{"formula": "Al₃Cd₂La₆Zn", "sg": "Cmmm", "xc": "DFT-HSE06", "electronic density of states near the Fermi level (within about 0.4 eV) [states/eV per atom]": 0.592, "G_H [GPa]": 28.36, "modulus of elasticity (Hill average) [GPa]": 71.16, "highest zone-center phonon frequency of the computed cell [cm^-1]": 237.2, "ΔE_mix vs. P4/mmm La₂AlCd and P4/mmm La₂AlZn [meV atom⁻¹]": 4.672, "ν_VRH": 0.255}
{"formula": "ordered Sn₂Te₂Se₀.₅S₀.₅", "sg": "P2/m", "xc": "DFT (LDA)", "electronic density of states near the Fermi level (within about 0.4 eV) [states/eV per atom]": 0.467, "G_H [GPa]": 14.60, "modulus of elasticity (Hill average) [GPa]": 39.36, "highest zone-center phonon frequency of the computed cell [cm^-1]": 175.9, "ν_VRH": 0.348}
{"formula": "MoTa₅", "sg": "P4/mmm", "xc": "DFT-r2SCAN", "electronic density of states near the Fermi level (within about 0.4 eV) [states/eV per atom]": 1.093, "highest zone-center phonon frequency of the computed cell [cm^-1]": 219.0}
{"formula": "Co₂FeLa", "sg": "C2/m", "xc": "DFT-r2SCAN", "electronic density of states near the Fermi level (within about 0.4 eV) [states/eV per atom]": 0.869, "electron spin polarization in an energy window around E_F [%]": -46.99, "highest zone-center phonon frequency of the computed cell [cm^-1]": 295.5, "largest on-site spin moment [Bohr magnetons]": 2.666}
{"formula": "MoSi₈TiW₂", "sg": "Pmmm", "xc": "r²SCAN+D3(BJ)", "electronic density of states near the Fermi level (within about 0.4 eV) [states/eV per atom]": 0.229}
{"formula": "Ag₃Ga₂Sr", "sg": "P6/mmm", "xc": "DFT-PBEsol", "electronic density of states near the Fermi level (within about 0.4 eV) [states/eV per atom]": 0.431}
{"formula": "ordered Ba₀.₅Sr₀.₅IrGe₃", "sg": "Amm2", "xc": "DFT-PBEsol", "electronic density of states near the Fermi level (within about 0.4 eV) [states/eV per atom]": 0.382, "G_H [GPa]": 47.81, "modulus of elasticity (Hill average) [GPa]": 122.7, "highest zone-center phonon frequency of the computed cell [cm^-1]": 247.5, "ΔE_mix vs. I4mm BaIrGe₃ and I4mm SrIrGe₃ [meV atom⁻¹]": 1.312, "ν_VRH": 0.283}
{"formula": "IrNiSi₃W", "sg": "Pmm2", "xc": "HISS", "electronic density of states near the Fermi level (within about 0.4 eV) [states/eV per atom]": 0.393}
{"formula": "MgNi₂Zr", "sg": "Immm", "xc": "rev-vdW-DF2", "electronic density of states near the Fermi level (within about 0.4 eV) [states/eV per atom]": 0.750}
{"formula": "Ti2CO", "sg": "P-3m1", "case": "on the lattice of Ti2CN", "xc": "SCAN", "electronic density of states near the Fermi level (within about 0.4 eV) [states/eV per atom]": 0.468}
{"formula": "Pd₃Ti₂Zn₆Zr", "sg": "Imm2", "xc": "WC", "electronic density of states near the Fermi level (within about 0.4 eV) [states/eV per atom]": 0.478, "ΔE_mix vs. F4̄3m TiPdZn₂ and F4̄3m ZrPdZn₂ [meV atom⁻¹]": 4.113}
{"formula": "Ag₄Au₃Bi₄Cu", "sg": "I4̄2m", "xc": "HISS", "electronic density of states near the Fermi level (within about 0.4 eV) [states/eV per atom]": 0.256}